Task: estimate the r2SCAN+rVV10 result for PuSnBr5 (No. 2).
Answer: plutonium 6d occupation number per atom 1.9, plutonium 5f occupation number per atom 5.3, centroid of the occupied Pu 5f PDOS (E_VBM = 0) -0.62 eV, tin 5s occupation number per atom 1.9, centroid of the occupied Sn 5s PDOS (E_VBM = 0) -4.97 eV and tin 5p occupation number per atom 1.5

Q: What does r2SCAN with HSE06's shift give for Ge14Sb49Te17Se20 glass (at.%) (remark: a learned potential made the glass; this method failed a lab check: Tauc gap, between like materials)?
A: The calculated optical band gap (Tauc) is 0.355 eV.

Task: estimate the r2SCAN+rVV10 result for the orthorhombic Cu3Sn(100)/SiO2(101) [P41212] interface.
Answer: interfacial dipole shift 0.34 eV

Task: estimate the r2SCAN with spin–orbit coupling result for VFePt6 (No. 123).
Answer: anisotropy constant K 3.61 MJ/m³, magnetic anisotropy energy (MAE) 1.3 meV per magnetic atom, anisotropy field 15 T, magnetic hardness parameter κ 3.47 and theoretical (BH)_max 75 kJ/m³

Q: What does r2SCAN+rVV10 with HSE06 band edges give for I4/mmm Bi2O2Te(112) on R-3m RbNdS2(0001) (remark: 4f levels left out)?
A: The ΔEc (Bi2O2Te relative to RbNdS2) is -2.49 eV.

Q: What does r²SCAN give for TaMoIr2 (No. 139)?
A: The Ta-site Vzz is 0.20 ×10²¹ V/m², the magnitude of CQ(Ta) is 15.5 MHz, the highest Ta NQR frequency is 3.32 MHz and the Mo-site Vzz is 3.18 ×10²¹ V/m².

Q: What does HSE06 give for the O_Sb defect in yttrium platinum antimonide (No. 216) (remark: further charges may be stable)?
A: The transition level ε(0/−1) measured from the VBM is 0.19 eV and the transition level ε(0/−1) measured down from the CBM is 0.60 eV.

Task: estimate the r2SCAN with spin–orbit coupling result for BaAgSF (No. 129).
Answer: conductivity-to-relaxation-time ratio (undoped, a direction, 900 K) 7e-05 ×10¹⁸ per Ω m s and undoped electrical conductivity over relaxation time along the c axis at 900 K 3.2e-05 ×10¹⁸ per Ω m s

Q: What does HSE06 with spin–orbit coupling give for hole carriers in köttigite (Zn3(AsO4)2·8H2O) (remark: The holes are so heavy that they may hop rather than move in bands, which the calculation assumes)?
A: The S at carrier concentration 1e+18 cm⁻³ and T = 900 K is 816 μV K⁻¹, the S at carrier concentration 1e+19 cm⁻³ and T = 900 K is 618 μV K⁻¹, the S at carrier concentration 1e+20 cm⁻³ and T = 900 K is 420 μV K⁻¹ and the S at carrier concentration 1e+21 cm⁻³ and T = 900 K is 225 μV K⁻¹.

Q: What does r²SCAN give for Ba9Al4 (No. 87)?
A: The Al-site Vzz is -0.75 ×10²¹ V/m², the (Vxx − Vyy)/Vzz at the Al site is 0.74, the magnitude of CQ(Al) is 2.65 MHz and the highest Al NQR frequency is 0.731 MHz.

Task: estimate the r²SCAN result for La6MgAg (No. 139).
Answer: (Vxx − Vyy)/Vzz at the Mg site 0.00

Task: estimate the r²SCAN result for BaPt2GaGe (I4mm).
Answer: Pt-site Vzz 8.85 ×10²¹ V/m² and (Vxx − Vyy)/Vzz at the Pt site 0.15

Q: What does r²SCAN give for CsTlNpF6 (No. 149)?
A: The formation enthalpy is -3.31 eV/atom.

Q: What does r2SCAN+rVV10 shifted to the HSE06 gap give for AgTeO4 (P2/m)?
A: The real part of the complex refractive index at 589 nm is 1.67.

Task: estimate the r²SCAN result for V2Ni3Ir4 (C2/m).
Answer: magnetic ordering (Curie) temperature 126 K, magnetic transition temperature (MFA) 164 K, θCW 152 K and energy span of the magnon dispersion 336 meV

Q: What does HSE06 with spin–orbit coupling give for Ba4Bi3SbO12 (No. 12)?
A: The S (undoped, 600 K) is -125 μV K⁻¹.

Task: estimate the r²SCAN result for the Mössbauer hyperfine parameters of 197Au in La4Au2O9 (No. 60).
Answer: quadrupolar splitting for Au 1.29 mm/s, Au-site Vzz 12.0 ×10²¹ V/m² and (Vxx − Vyy)/Vzz at the Au site 0.27

Q: What does HSE06 give for the Ni_Ga defect in gallium monoarsenide?
A: The transition level ε(−1/−2) measured from the VBM is 1.29 eV and the transition level ε(−1/−2) measured down from the CBM is 0.06 eV.
Experimentally, GaAs (F-43m) has a defect level above the valence band of 0.2 eV (for Ni, acceptor, Ni2+/Ni3+ level, Ga site, Hall effect and photoionization) and a defect level below the conduction band of 0.4 eV (for Ni, second acceptor, substitutional, listed for 0 K, DLTS).

Task: estimate the r2SCAN with spin–orbit coupling result for LuMnPO (No. 26).
Answer: anisotropy constant K 0.11 MJ/m³ and magnetic anisotropy energy (MAE) 0.049 meV per magnetic atom

Q: What does r2SCAN with spin–orbit coupling give for monocalcium ferrite (No. 63)?
A: The orbital magnetic moment of iron with spins along c is 0.018 μ_B and the Fe orbital moment for magnetization along [1 0.64 0] is 0.017 μ_B.

Q: What does r2SCAN+rVV10 give for the tetragonal Ti4O5(001)/tetragonal NbP(001) interface (remark: the work of separation and contact potential missed their lab checks)?
A: The work of separation (WoS) is 1.83 J/m² and the contact potential difference is -2.50 eV.

Task: estimate the r2SCAN+rVV10 with HSE06 band edges result for I4/mmm Dy2O2Te(103) on I4/mmm Bi2O2Te(103) (remark: 4f levels left out).
Answer: ΔEc (Dy2O2Te relative to Bi2O2Te) 1.38 eV

Task: estimate the r2SCAN with HSE06 band edges result for the Ba_Ca defect in Ba2Ca(BO3)2 (No. 12) (in the growth regime where the defect forms most readily).
Answer: formation energy (EF = Eg/2) 0.93 eV

Task: estimate the r2SCAN with spin–orbit coupling result for SiAsS3 (No. 12).
Answer: thermopower S at 900 K (undoped, direction of third-highest electrical conductivity) 204 μV K⁻¹